Computed values

At the PBEsol level, a neutral La vacancy in Mg3La3Ir2Au (space group P31m) (27-atom cell) shows a mean outward displacement of first-shell atoms from the defect site of -0.090 Å and a displacement d<sub>max</sub> of the most displaced host atom of 0.649 Å. According to r2SCAN, Ga<sub>6</sub>Al<sub>2</sub>PNAs<sub>6</sub> (space group No. 38) has a density of states within about 0.4 eV of the Fermi energy of 0.038 states/eV per atom and a mixing energy relative to Ga<sub>3</sub>AlPAs<sub>3</sub> and Ga<sub>3</sub>AlNAs<sub>3</sub> in the Pmm2 structure of -3.439 meV atom⁻¹. According to r2SCAN+D3(BJ), a nanosheet of CdCl2-type CdBr<sub>2</sub> (space group No. 166) (3-layer slab) has an energy of cleavage of 0.2 J m⁻². At the r2SCAN level, PdNi<sub>2</sub>RhO<sub>6</sub> (space group No. 146) shows an average volume per atom of 10 Å3/atom. At the r2SCAN+D3(BJ)-ATM level, the V<sub>Cl</sub><sup>0</sup> defect in a sheet of AgBrCl (36-atom supercell) shows a density of states within about 0.4 eV of the Fermi energy of 0.749 states/eV per atom. According to PBEsol, a thin film exposing the (11-20) face of ScMoC<sub>2</sub> (thickness ≈ 8 Å, indices referred to the ordered cell, Y substituted for the outermost Sc) has a calculated bandgap energy of 0.0 eV. At the r2SCAN level, NaCaCrH<sub>6</sub> (space group No. 216) shows a highest spin moment of any atom of 2.913 μB. At the r2SCAN level, CsICl<sub>6</sub> (11-20) (space group No. 166) (5.0-Å-thick slab) shows an ionisation energy of 7.5 eV.